## an antiparallel bilayer of SnSe2 sliding from AbC AcB to AbC BaC stacking, at -4% biaxial strain, sites lettered from the bottom, anions in capitals
DFT (LDA) results
remark: not checked against measurements
2D elastic tensor component C11 of one layer: 90.9 N/m
2D elastic tensor component C12 of one layer: 29.0 N/m

## a parallel bilayer of BN sliding from Ab Bc to Ab Ca stacking, under a vertical pressure of 0.5 GPa, sites lettered from the bottom, anions in capitals
r2SCAN+rVV10 results
remark: not checked against measurements
2D elastic tensor component C11 of one layer: 304.7 N/m
2D elastic tensor component C12 of one layer: 64.7 N/m

## α-In2Se3 bilayer whose upper layer (4-fold side down) shifts laterally from BcCaB to CaAbC over an AcBbA lower layer (4-fold side up), biaxially strained by +2%, stacking written from the bottom layer up, anion sites capitalized
rev-vdW-DF2 results
remark: not checked against measurements
2D elastic tensor component C11 of one layer: 57.4 N/m
2D elastic tensor component C12 of one layer: 21.7 N/m